When Sn2SiGeO8 (P1, #1) is calculated with r²SCAN+rVV10 (remark: doubtful: it includes the strain energy of another functional's geometry), the energy of mixing ΔE_mix (reference states: SnSiO4 and SnGeO4, both in space group C2) is 3.726 meV per atom.